With r2SCAN with semicore states, we obtain for an O atom (bonded to 3 In and 1 Ga at 1.92 to 2.47 Å) in amorphous oxide with a metal composition of In:Ga:Zn = 2:1:1 (defect-free, quenched sample 7) (remark: such values missed their lab check; a learned potential made the glass) a C_Q(¹⁷O) of -2.53 MHz.
With HSE06 on r2SCAN geometries, we obtain for an O atom (bonded to 2 Ga and 1 Zn; 3.11 Å from the defect) at an O vacancy (charge +2; the missing O was bonded to 1 In, 1 Ga and 1 Zn; nearest metals Zn at 2.0 Å, Ga at 2.3 Å, In at 2.5 Å, Ga at 3.1 Å and Ga at 3.3 Å) in non-crystalline InGaZnO4 (remark: such values missed their lab check; a learned potential made the glass) a C_Q(¹⁷O) of 5.95 MHz.
With DFT (r2SCAN), we obtain for an O atom (bonded to 3 In and 1 Zn; 3.14 Å from the defect) at an O vacancy (charge 0; the missing O was bonded to 2 In and 2 Zn; nearest metals In at 1.8 Å, In at 2.2 Å, Zn at 2.4 Å, Zn at 3.0 Å and Zn at 3.4 Å) in amorphous oxide with a metal composition of In:Ga:Zn = 1:1:4 (remark: such values missed their lab check; a learned potential made the glass; it may ionize in a larger cell) a C_Q(¹⁷O) of 2.68 MHz and a quadrupole asymmetry parameter η of 0.69.
Calculations on an O atom (bonded to 1 In and 3 Zn; 3.18 Å from the defect) at an O vacancy holding one H (charge -1; as H on metal; the missing O was bonded to 3 In; nearest metals In at 1.9 Å, In at 2.2 Å, In at 2.4 Å, In at 2.5 Å and Ga at 3.6 Å) in amorphous oxide with a metal composition of In:Ga:Zn = 5:1:6 with DFT (r2SCAN) (remark: such values missed their lab check; a learned potential made the glass; it may ionize in a larger cell; metals trap two of the electrons, and in HSE06 such forms are almost never as stable as charge +1; includes a lasting rearrangement of the glass) yield a C_Q(¹⁷O) of -1.17 MHz and a quadrupole asymmetry parameter η of 0.87.